Simulation summary

Within r²SCAN50, chalcopyrite ZnSiP2 [I-42d] (+0.8% biaxial strain in the (001) plane) is found to have a calculated E_gap of 4.00 eV. When unstrained ZnSiP2 (I-42d) is measured, the band gap is 2.08 eV (300 K, pseudodirect, reflectance spectra).
Within DFT (LDA), intermetallic Fe₇Mo₆ [R3̄m] is found to have a calculated E_gap of 0.00 eV.
Au3NbSeTe3 [R3m] was studied in hybrid DFT (HSE06), where its calculated lowest direct bandgap equals 1.921 eV and its hole effective mass (harmonic mean over directions) equals 0.316 m_e.
Within LAK, AgYSSe [P2₁] (under 8 GPa) is found to have a calculated lowest direct bandgap of 1.479 eV.